1. Cu2 Lu1 Te4 Y1 (space group P2/m): HSE calculated energy gap 0.88 eV